Simulation summary

Hf2ZrNb6Mo3 (space group Cmmm); HSE; ΔE$_{f}$: 0.00 eV atom⁻¹
ZrZnCu (space group P-6m2, #187); HSE (remark: doubtful: it includes the strain energy of another functional's geometry); ΔE$_{f}$: -0.18 eV atom⁻¹
B$_{2}$Al$_{2}$PAs$_{3}$ (space group Cm, #8); r²SCAN; ΔE$_{f}$: -0.18 eV atom⁻¹
TiHfSb (space group I4mm, #107); HSE; ΔE$_{f}$: -0.47 eV atom⁻¹
As5P3 (space group P3m1); PET-MAD-S 1.6 (machine-learned potential) (remark: doubtful: it includes the strain energy of another functional's geometry); ΔE$_{f}$: 0.05 eV atom⁻¹
InGa2AlP4 (space group P3m1); HSE (remark: doubtful: it includes the strain energy of another functional's geometry); ΔE$_{f}$: -0.49 eV atom⁻¹
Mg$_{4}$Hg$_{2}$Te$_{3}$S$_{3}$ (space group P1, #1); DFT-LDA (remark: doubtful: it includes the strain energy of another functional's geometry); ΔE$_{f}$: -0.79 eV atom⁻¹
NaLi2YAs2 (space group P-3m1); MACE-MPA-0 (machine-learned potential); ΔE$_{f}$: -0.91 eV atom⁻¹
ZrNbRu (space group I4mm, #107); r²SCAN; ΔE$_{f}$: -0.37 eV atom⁻¹
Pb3GeS3Se (space group Pmmm); HSE; ΔE$_{f}$: -0.42 eV atom⁻¹
ZnGa2GeO6 (space group P-3m1); DFT-LDA (remark: doubtful: it includes the strain energy of another functional's geometry); ΔE$_{f}$: -1.83 eV atom⁻¹
SrAu$_{2}$SiSSe$_{3}$ (space group P1, #1); HSE; ΔE$_{f}$: -0.83 eV atom⁻¹
Ni$_{6}$Zn$_{2}$C (space group Fm-3m, #225); revTPSS; ΔE$_{f}$: -0.20 eV atom⁻¹
ordered CsSnBr$_{1.25}$Cl$_{1.75}$ (space group Pm, #6); r²SCAN; ΔE$_{f}$: -1.57 eV atom⁻¹
CsLiPbF₆ (space group P312, trigonal); r²SCAN; ΔE$_{f}$: -2.62 eV atom⁻¹
KGaH$_{2}$ (space group Cmcm, #63); rSCAN; ΔE$_{f}$: -0.30 eV atom⁻¹
Lu$_{2}$PtAg (space group P4/mmm, #123); GGA-PBEsol; ΔE$_{f}$: -0.79 eV atom⁻¹
CrRh$_{3}$ (space group Pm-3m, #221); rVV10; ΔE$_{f}$: -0.10 eV atom⁻¹
half-Heusler ZrIrAs (space group F-43m); HSE; ΔE$_{f}$: -1.19 eV atom⁻¹
InB$_{4}$NSb$_{4}$ (space group R3m, #160); HSE; ΔE$_{f}$: 0.23 eV atom⁻¹
SnTi3CGe3 (space group P3m1); HSE; ΔE$_{f}$: 0.39 eV atom⁻¹
WTiNb₂C₄ (space group Pmm2, orthorhombic); SevenNet-0 (machine-learned potential); ΔE$_{f}$: -0.26 eV atom⁻¹
BiSeO (space group I4/mmm, #139); HSE; ΔE$_{f}$: -0.71 eV atom⁻¹
NbNi$_{2}$Cu (space group P4/mmm, #123); GGA-PBEsol; ΔE$_{f}$: 0.02 eV atom⁻¹
ordered Sn$_{0.5}$Ge$_{0.25}$Si$_{0.25}$ (space group R3m, #160); r²SCAN; ΔE$_{f}$: 0.09 eV atom⁻¹
ordered CuGa$_{0.5}$In$_{1.5}$ (space group P-4m2, #115); HSE; ΔE$_{f}$: -0.04 eV atom⁻¹
Au$_{2}$Cu$_{2}$SnBi (space group I4mm, #107); PBEsol+D3(BJ) (remark: doubtful: it includes the strain energy of another functional's geometry); ΔE$_{f}$: -0.03 eV atom⁻¹
Li2AuH5 (space group I4mm); PET-OMat-S (machine-learned potential); ΔE$_{f}$: -0.13 eV atom⁻¹
ordered Zn$_{2}$PtIn$_{0.5}$Al$_{0.5}$ (space group P-6m2, #187); r²SCAN; ΔE$_{f}$: -0.42 eV atom⁻¹
Cs$_{2}$AgGaCl$_{6}$ (space group Fm-3m, #225); GGA-PBEsol; ΔE$_{f}$: -1.44 eV atom⁻¹
ordered Hf$_{0.25}$Zr$_{0.25}$Ti$_{0.5}$NiGe (space group Pm, #6); r²SCAN; ΔE$_{f}$: -0.78 eV atom⁻¹
ScInGaAl (space group Pmmm); r²SCAN; ΔE$_{f}$: -0.42 eV atom⁻¹